CrCo₂Sn (No. 225), fixed CrRh₂Sn cell by DFT (PBEsol) → density of states within about 0.2 eV of the Fermi level 0.830 states/eV per atom, mean Fermi velocity 1.762 10⁵ m/s, spin polarisation near the Fermi level 76.38 %, largest spin moment on one atom 2.493 μB
CuCrTe2 (R-3m), at 6 GPa by DFT (PBEsol) → density of states within about 0.2 eV of the Fermi level 0.389 states/eV per atom, mean Fermi velocity 4.750 10⁵ m/s, spin polarisation near the Fermi level -24.56 %, largest spin moment on one atom 2.373 μB
HfRh₅ (No. 65), (100)-plane biaxial strain: +1.5% by vdW-DF-cx → density of states within about 0.2 eV of the Fermi level 1.161 states/eV per atom
Zr₂HfPdSi₄ (No. 6), uniaxially strained by +3.6% along [100] by DFT (PBEsol) → density of states within about 0.2 eV of the Fermi level 0.373 states/eV per atom, energy relative to the unstrained cell 1.025 meV/atom, uniaxial stress, positive in tension 2.038 GPa
Pt₄SiGe₃ (No. 6), (100)-plane biaxial strain: -2% by DFT (PBEsol) → density of states within about 0.2 eV of the Fermi level 0.244 states/eV per atom, energy relative to the unstrained cell 9.248 meV/atom, mean in-plane stress, positive in tension -4.600 GPa
Pd₃Ge (No. 194) by MS-PBEl → density of states within about 0.2 eV of the Fermi level 0.349 states/eV per atom
2H-NbTe₂ (No. 194) by r2SCAN+D3(BJ) → density of states within about 0.2 eV of the Fermi level 0.984 states/eV per atom
InSb (No. 194), at p = 1 GPa by DFT (r2SCAN) → density of states within about 0.2 eV of the Fermi level 0.463 states/eV per atom, enthalpy relative to the rocksalt structure 33.01 meV/atom
MnPt₄Co₅ (No. 83) by v2-sregTM → density of states within about 0.2 eV of the Fermi level 1.060 states/eV per atom, spin polarisation near the Fermi level -51.01 %, largest spin moment on one atom 3.211 μB
BaMgIn₃ (No. 119), uniaxially strained by +1.5% along [100] by DFT (r2SCAN) → density of states within about 0.2 eV of the Fermi level 0.320 states/eV per atom
USn (R-3m) by DFT (LDA) → density of states within about 0.2 eV of the Fermi level 2.441 states/eV per atom, mean Fermi velocity 2.323 10⁵ m/s, spin polarisation near the Fermi level 38.81 %, largest spin moment on one atom 1.575 μB
Ti₂Cu₃ (No. 129), (001)-plane biaxial strain: +3.6% by DFT (PBEsol) → density of states within about 0.2 eV of the Fermi level 0.511 states/eV per atom, spin polarisation near the Fermi level 2.90 %, largest spin moment on one atom 0.208 μB, energy relative to the unstrained cell 24.55 meV/atom, mean in-plane stress, positive in tension 7.924 GPa
BaCa₂Al (No. 63), fixed BaCa₂Sn cell by r2SCAN-L → density of states within about 0.2 eV of the Fermi level 1.102 states/eV per atom
WCu₅ (No. 189), fixed WNi₅ cell by DFT (PBEsol) → density of states within about 0.2 eV of the Fermi level 0.323 states/eV per atom
Sc₃Cu (No. 221) by DFT (PBEsol) (remark: doubtful: the average over energy may be far from the value at the Fermi level itself, and can even change the other way) → density of states within about 0.2 eV of the Fermi level 1.679 states/eV per atom
Ta5Mn4Ir (P4/mmm), +2.4% uniaxial strain along [110] by SOGGA (remark: doubtful: the average over energy may be far from the value at the Fermi level itself, and can even change the other way) → density of states within about 0.2 eV of the Fermi level 0.751 states/eV per atom
W2CoAl3 (R-3m), +1.5% biaxial strain in the (0001) plane by DFT (LDA) → density of states within about 0.2 eV of the Fermi level 0.310 states/eV per atom
Mn3Pt (Pm-3n), spins up-up-down by DFT (PBEsol) (remark: doubtful: the average over energy may be far from the value at the Fermi level itself, and can even change the other way) → density of states within about 0.2 eV of the Fermi level 1.323 states/eV per atom
Ba₂Pt₃CuSn₄ (No. 115), uniaxially strained by +3% along [001] by AM05 → density of states within about 0.2 eV of the Fermi level 0.517 states/eV per atom
HfAu4 (I4/m), on the lattice of TiAu4 by DFT (LDA) → density of states within about 0.2 eV of the Fermi level 0.267 states/eV per atom
Hf₄WC₂N₃ (No. 107) by DFT (r2SCAN) → density of states within about 0.2 eV of the Fermi level 0.329 states/eV per atom
Ta₃W₃Mo₂ (No. 35) by HSEsol → density of states within about 0.2 eV of the Fermi level 0.522 states/eV per atom
Pd₄Co₅ (No. 139), without spin polarization by DFT (r2SCAN) → density of states within about 0.2 eV of the Fermi level 2.491 states/eV per atom, energy relative to the ferromagnetic start 778.5 meV per Co atom
phi-AgIn2 (I4/mcm), -1.5% uniaxial strain along [001] by r2SCAN+SOC → density of states within about 0.2 eV of the Fermi level 0.387 states/eV per atom